With vdW-DF-C09, we obtain for Sr3YAl8 (space group P3m1) a theoretical band gap of 0.00 eV. With DFT-HSE06, we obtain for SrIn2O4 (space group Pnma) (+1.2% uniaxial strain along [001]) a theoretical band gap of 3.48 eV. Experiment gives unstrained SrIn2O4 (tunnel structure, Pnma) a band gap of 3.6 eV. With DFT-HSE06, we obtain for Cu₃Ti (space group Fm3̄m) a theoretical band gap of 0.00 eV. With ωB97X, we obtain for cubic BN a theoretical band gap of 11.20 eV. When it is measured, the band gap is 6.4 eV (cubic). With DFT (LDA), we obtain for Kr (space group Pm-3n) (at 3 GPa) a theoretical band gap of 6.54 eV. Experimentally, Kr (solid, Fm-3m) at ambient pressure has a band gap of 11.7 eV. Calculations on FeVO₃ (space group R3c) with DFT (LDA) (remark: doubtful) yield a theoretical band gap of 0.00 eV. With DD-r2SCANH, we obtain for ordered RbTa₀.₅Nb₀.₅O₃ (space group R3m) a theoretical band gap of 4.10 eV. With HISS, we obtain for CaF₂ (space group Fm3̄m) a theoretical band gap of 10.60 eV. Experiment gives it a band gap of 11.92 eV. With DFT (LDA), we obtain for CaLaSi₄ (space group P6/mmm) a theoretical band gap of 0.00 eV. Calculations on CaCo2Si2 (space group I4/mmm) (+3% uniaxial strain along [110]) with DFT-HSE06 yield a theoretical band gap of 0.00 eV. Calculations on ordered Ti₂Mo₀.₅W₀.₅Al₃ (space group C2/m) with HISS yield a theoretical band gap of 0.00 eV. With DFT-PBEsol, we obtain for IrDySi₃ (space group I4mm) a theoretical band gap of 0.00 eV. With M06-SX, we obtain for TiSi₃C₄ (space group Pmm2) a theoretical band gap of 2.26 eV. With N12, we obtain for Sr2PdPtH8 (space group C2/m) a theoretical band gap of 1.62 eV. With HSE03, we obtain for ordered Ba₀.₇₅Sr₀.₂₅O (space group Pm3̄m) a theoretical band gap of 3.20 eV. With DFT-HSE06, we obtain for Ti₃Te₂Se (space group R32) a theoretical band gap of 0.00 eV.